formula, symmetry, system, method, formation energy [eV/atom]
BeS0.369Se0.631, F-43m, random alloy, r²SCAN, -1.0
Ga0.5Al1.5O3, C2/m, random alloy, r²SCAN, -3.0
rhombohedral monostrontium ruthenate, "R3̄c, no. 167", -, r²SCAN, -2.0
monoclinic MgO₁₅V₆, "Cm, no. 8", -, r²SCAN, -2.6
orthorhombic Au₂O₁₀Se₃, "Cmc2₁, no. 36", -, r2SCAN+rVV10, -0.5
Lu0.25Bi0.75VO4, I41/amd, random alloy, r²SCAN, -2.4
orthorhombic NiTe₂Ti, "Pmna, no. 53", -, r2SCAN+rVV10, -0.7
GaTe0.114Se0.886, P63/mmc, random alloy, r2SCAN+rVV10, -0.6
CuAl₀.₃₆₇Sc₀.₆₃₃O₂, "P6₃/mmc, no. 194", chemically disordered alloy, r²SCAN, -2.4
LaTi₀.₆₂₅Ga₀.₃₇₅O₃, "Pnma, no. 62", chemically disordered alloy, r2SCAN+U, -3.4
Mn₀.₇₃₃Sc₀.₂₆₇Ni, "Pm3̄m, no. 221", chemically disordered alloy, r²SCAN, -0.3
Gd₀.₂₅Y₀.₇₅TaO₄, "C2/c, no. 15", chemically disordered alloy, r²SCAN, -3.5
Gd₀.₁₂₅Sc₀.₈₇₅AlO₃, "Pnma, no. 62", chemically disordered alloy, r²SCAN, -3.6
Ba0.65Ca0.35WO4, C2/c, random alloy, r²SCAN, -2.9
TiV8, C2/m, -, r²SCAN, 0.0
Ca₂Ge₀.₆₂₅Si₀.₃₇₅O₄, "Pnma, no. 62", chemically disordered alloy, r²SCAN, -3.0
trigonal O₈S₂Sb, "P3̄m1, no. 164", -, r2SCAN+rVV10, -1.2
As2Te2.667Se0.333, C2/m, random alloy, r2SCAN+rVV10, 0.0
monoclinic BaP₂, "P2₁/c, no. 14", -, r2SCAN+rVV10, -1.0
Gd₀.₁₂₅Ca₀.₈₇₅TiO₃, "Pnma, no. 62", chemically disordered alloy, r2SCAN+U, -3.5
Ni₀.₈₇₅Cu₀.₁₂₅O, "Fm3̄m, no. 225", chemically disordered alloy, r2SCAN+U, -1.2
Sr2FeReO6, C2/m, -, r2SCAN+U, -2.5
SrRu2O8, R-3, -, r²SCAN, -1.3
rhombohedral As₃Y₄, "R3̄m, no. 166", -, r2SCAN+rVV10, -1.5